crystal	space group	method	formation energy referenced to the P63mc phases of ZnO and MgO [meV atom⁻¹]
MgZnO2	Cm	GGA-PBE	-6.910